Computed values

PBE+D3 gives a sheet of Sb2SSeTe [R3m] (1 layer) a formation energy per atom of -0.17 eV/atom.